crystal, symmetry, system, theory, result, observed
Sc3Al2N5, I4/mmm, -, r2SCAN, lattice constant a 3.087 Å; cell parameter along the c axis 21.61 Å; mass density 4.174 g/cm³; mean nearest-neighbour distance 2.107 Å; mean interatomic distance between aluminum and its 6 nearest neighbouring atoms 2.157 Å, -
trirutile MgTa2O6, -, "Ir replacing Ta (Ir_{Ta}), 1 of 8 replaced", PBEsol, lattice constant a 4.711 Å; cell parameter along the c axis 9.191 Å; ⟨d⟩ from the doped site to its 6 NNs 1.975 Å; atomic volume change ΔΩ/Ω0 -0.621 %, -
orthorhombic MgCuZn, No. 74, "Cd replacing Mg (Cd_{Mg}), dopant: Cd, 25%", PBEsol, lattice constant a 4.988 Å; b lattice parameter 5.006 Å; cell parameter along the c axis 7.069 Å; ⟨d⟩ from the doped site to its 16 NNs 2.966 Å; atomic volume change ΔΩ/Ω0 -0.155 %, -
tetragonal BaSe, No. 139, at a (001) biaxial strain of -0.75%, PBEsol, lattice constant a 4.617 Å; cell parameter along the c axis 6.575 Å, -
orthorhombic Hf2ZrTiN4, No. 65, "O replacing N (O_{N}) (next to 4 Hf, 1 Ti and 1 Zr), dopant: O, 12.5%", PBEsol, lattice constant a 6.284 Å; b lattice parameter 8.902 Å; cell parameter along the c axis 3.142 Å; ⟨d⟩ from the doped site to its 6 NNs 2.287 Å; atomic volume change ΔΩ/Ω0 0.122 %, -
rhombohedral ScInGa2O6, No. 146, "Zn replacing Ga (Zn_{Ga}) (site 2 of 2), dopant: Zn, 12.5%", PBEsol, lattice constant a 5.216 Å; cell parameter along the c axis 13.94 Å; ⟨d⟩ from the doped site to its 6 NNs 2.088 Å; atomic volume change ΔΩ/Ω0 0.531 %, -
tetragonal CoNi2Si6, No. 139, -, PBEsol, lattice constant a 3.785 Å; cell parameter along the c axis 15.99 Å; mass density 5.000 g/cm³; mean nearest-neighbour distance 2.302 Å; minimum interatomic distance 2.298 Å, -
orthorhombic AuCu2Al, No. 47, -, PBEsol, lattice constant a 2.893 Å; b lattice parameter 3.473 Å; cell parameter along the c axis 5.455 Å; mass density 10.63 g/cm³; mean nearest-neighbour distance 2.590 Å; minimum interatomic distance 2.539 Å, -
monoclinic Si5GeN8, No. 6, -, PBEsol, lattice constant a 7.700 Å; b lattice parameter 2.948 Å; cell parameter along the c axis 7.729 Å, -
Na2Mn2PAs, P4mm, -, PBEsol, lattice constant a 3.756 Å; cell parameter along the c axis 7.162 Å, -
anhydrite (CaSO4), Cmcm, "Ag substituting for Ca, 1 in 8", r2SCAN, lattice constant a 6.960 Å; b lattice parameter 6.287 Å; cell parameter along the c axis 6.943 Å; ⟨d⟩ from the doped site to its 8 NNs 2.500 Å; atomic volume change ΔΩ/Ω0 -0.305 %, -
CoNiCu2, Cm, "Ir substituting for Co (next to 2 Co, 5 Cu and 5 Ni), 1 in 6", PBE, lattice constant a 8.436 Å; b lattice parameter 2.518 Å; cell parameter along the c axis 8.848 Å; ⟨d⟩ from the doped site to its 12 NNs 2.564 Å; atomic volume change ΔΩ/Ω0 1.641 %, -
orthorhombic ZrTiSi4, No. 38, -, PBE, lattice constant a 3.630 Å; b lattice parameter 3.625 Å; cell parameter along the c axis 14.23 Å, -
HfC, I4/mmm, "Sc substituting for Hf, under +0.5% of biaxial strain in the (001) plane, 12.5% Sc", PBEsol, lattice constant a 3.272 Å; cell parameter along the c axis 4.610 Å; ⟨d⟩ from the doped site to its 6 NNs 2.324 Å; atomic volume change ΔΩ/Ω0 -0.052 %, -
hexagonal ZrOs2, No. 194, "Hf replacing Zr (Hf_{Zr}), 1 of 12 replaced", r2SCAN, lattice constant a 5.197 Å; cell parameter along the c axis 8.577 Å; ⟨d⟩ from the doped site to its 16 NNs 3.083 Å; atomic volume change ΔΩ/Ω0 -0.107 %, -
hexagonal Ti6SeS5, No. 187, -, PBEsol, lattice constant a 3.230 Å; cell parameter along the c axis 19.41 Å, -
NaCl-type SnSe, -, -, PBEsol, lattice constant a 5.941 Å; mass density 6.263 g/cm³; mean nearest-neighbour distance 2.970 Å; mean interatomic distance between tin and its 6 nearest neighbouring atoms 2.970 Å, "a = 5.99 Å (NaCl type, 298 K); SnSe (Pnma): density = 6.13 g/cm³"
Al2TeSe, -, 2D sheet, PBEsol, lattice constant a 3.892 Å; out-of-plane distance between the outermost atoms 5.031 Å, -
SnSi4C5, R3m, "N substituting for C (site 3 of 5), 5% N", PBEsol, lattice constant a 3.173 Å; cell parameter along the c axis 38.99 Å; ⟨d⟩ from the doped site to its 4 NNs 1.950 Å; atomic volume change ΔΩ/Ω0 -0.585 %, -
rhombohedral MgZnSnSiO6, No. 146, -, PBEsol, lattice constant a 5.071 Å; cell parameter along the c axis 13.71 Å; mass density 5.426 g/cm³; mean nearest-neighbour distance 1.879 Å; mean interatomic distance between zinc and its 3 nearest neighbouring atoms 1.970 Å; mean interatomic distance between magnesium and its 3 nearest neighbouring atoms 2.061 Å, -
HgZn3S4, Pm, "Sb substituting for S (site 3 of 4), under +2% of biaxial strain in the (010) plane ({11-20} on the underlying hexagonal axes), 1 in 16", PBEsol, lattice constant a 6.490 Å; b lattice parameter 3.814 Å; cell parameter along the c axis 6.861 Å; ⟨d⟩ from the doped site to its 4 NNs 2.572 Å; atomic volume change ΔΩ/Ω0 0.796 %, -
orthorhombic Ru3IrO8, No. 47, "Fe replacing Ru (Fe_{Ru}) (site 1 of 3), 1 of 6 replaced", PBE, lattice constant a 3.114 Å; b lattice parameter 6.380 Å; cell parameter along the c axis 6.362 Å; ⟨d⟩ from the doped site to its 6 NNs 1.938 Å; atomic volume change ΔΩ/Ω0 -1.789 %, -
trigonal SnSiC2, No. 156, "Al replacing Si (Al_{Si}) (site 1 of 3), 1 of 9 replaced", PBEsol, lattice constant a 3.333 Å; cell parameter along the c axis 16.42 Å; ⟨d⟩ from the doped site to its 4 NNs 2.075 Å; atomic volume change ΔΩ/Ω0 0.744 %, -
tetragonal Ga3AlAs4, No. 115, "Si replacing Ga (Si_{Ga}) (site 1 of 2), +1% (001) epitaxial strain, dopant fraction 1/12", PBEsol, lattice constant a 4.066 Å; ⟨d⟩ from the doped site to its 4 NNs 2.405 Å; atomic volume change ΔΩ/Ω0 -0.318 %, -